First-principles data

A neutral vacant Ag site in AgBaBiS3 in P21/m (24-atom supercell) was studied in DFT-r2SCAN, where its average outward relaxation of the first-neighbor shell around the defect equals -0.114 Å and its largest displacement of a host atom equals 0.342 Å.

Within MACE-MPA-0+D3(BJ) (machine-learned potential), Cd2Mg2S5Zn in Imm2 is found to have a minimum optical phonon frequency ω_min at the Γ point (imaginary modes negative) of 38.36 cm^-1.

Within MACE-MPA-0 (machine-learned potential), AsMnS3Se in P-1 (remark: doubtful: it includes the strain energy of another functional's geometry) is found to have a formation enthalpy of -0.27 eV atom⁻¹.

Within DFT-PBEsol, Nb3ON2 in P4/mmm is found to have an electronic DOS in a window of about ±0.4 eV centered on the Fermi energy of 0.486 states/eV per atom.

Ta at the Zr position in P2ScZr in R-3m (1-in-7 replacement) was studied in OFR2, where its electronic DOS in a window of about ±0.4 eV centered on the Fermi energy equals 0.385 states/eV per atom.

Within MGGAC, a (10-11)-oriented surface of YZr3 in P63/mmc (film 7.7 angstroms in thickness) is found to have a vacuum work function of 3.42 eV.

C at the N position (site 2 of 2) in As3Ga7N2P2 in P1 (1-in-4 replacement) was studied in DFT (LDA) (remark: doubtful: it includes the strain energy of another functional's geometry), where its substitution energy equals 2.21 eV.

AlSc3Se4Te2 in C2 was studied in DFT-PBEsol (remark: doubtful), where its electron effective mass equals 0.45 mₑ.

Pt at the Mg position in MgO3Si perovskite (1-in-8 replacement) was studied in DFT-HSE06, where its unit-cell edge length a equals 4.956 Å, its unit-cell parameter b equals 6.921 Å, its c-axis lattice parameter equals 4.817 Å, its ⟨d⟩ from the doped site to its 8 NNs equals 2.331 Å and its relative change in mean atomic volume equals 2.209 %.

A (110)-oriented surface of AlCuMg2 in P4mm (film 8.5 angstroms in thickness) was studied in WC (remark: doubtful: it includes the strain energy of another functional's geometry), where its surface energy γ equals 0.89 J/m2.

C8Si5W3 in Pm was studied in DFT-r2SCAN, where its electronic DOS in a window of about ±0.4 eV centered on the Fermi energy equals 0.331 states/eV per atom.

Within HSE06+D3(BJ), Cu at the Hg position in At2Hg in P42/nmc (1-in-8 replacement) (remark: doubtful: it includes the strain energy of another functional's geometry) is found to have a substitution energy of 1.21 eV.

In at the Mg position in Mg2O4Si in Fd-3m (1-in-16 replacement) was studied in DFT-HSE06, where its theoretical widest band gap in the vicinity of the Fermi level equals 4.483 eV, its theoretical gap between the highest occupied and lowest unoccupied levels equals 0.694 eV, its total magnetization of the cell equals 1 μB and its largest atomic spin magnetic moment equals 0.231 μB. Experimentally, undoped Mg2O4Si (forsterite, olivine, Pnma) has a band gap of 8.8 eV (approximate).

A (010)-oriented surface of NiPd2Te2 in Ibam (film 11.3 angstroms in thickness) was studied in r²SCAN+rVV10, where its vacuum work function equals 4.64 eV.

Sn at the In position in InPt2Pu2 in P4/mbm (1-in-6 replacement) was studied in DFT-PBEsol (remark: not the ground state), where its electronic DOS in a window of about ±0.4 eV centered on the Fermi energy equals 2.709 states/eV per atom, its spin polarization around the Fermi energy equals 79.43 %, its total magnetization of the cell equals 61.85 μB and its largest atomic spin magnetic moment equals 4.706 μB.

Within LAK, O6SeSr2Zn in Fm-3m (remark: doubtful: it includes the strain energy of another functional's geometry) is found to have a formation enthalpy of -2.06 eV atom⁻¹.

Within SevenNet-0 (machine-learned potential), Cd at the Mn position in AlCo4GeMn2 in R-3m (1-in-8 replacement) is found to have a substitution energy of 1.83 eV.

ordered Ba0.5Sr0.5Cd2 in F-43m was studied in DFT-r2SCAN, where its electronic DOS in a window of about ±0.4 eV centered on the Fermi energy equals 0.665 states/eV per atom.

BaPdCuSi in R3m was studied in DFT-PBEsol, where its electronic DOS in a window of about ±0.4 eV centered on the Fermi energy equals 0.480 states/eV per atom.

Ag4AuBa5 in P4/mmm was studied in DFT-PBEsol, where its incompressibility equals 30 GPa.

Ge2P2Sr in R-3m was studied in BEEF-vdW, where its formation enthalpy equals -0.43 eV atom⁻¹.

A (101)-oriented surface of epsilon-NTi2 in P42/mnm (film 5.1 angstroms in thickness) was studied in DFT-PBEsol, where its surface energy γ equals 2.74 J/m2.

CaGe4O9 in C2 was studied in DFT-HSE06, where its mean Ge–neighbor distance (4 nearest neighbors) equals 1.783 Å.

The (110) surface of MgCo5Ga4 in P4/mmm (8.1 Å film) was studied in DFT-r2SCAN (remark: doubtful), where its average nearest-neighbour interatomic distance equals 2.453 Å, its slab thickness d between the centres of the outermost atoms equals 6.972 Å and its smallest interatomic separation equals 2.390 Å.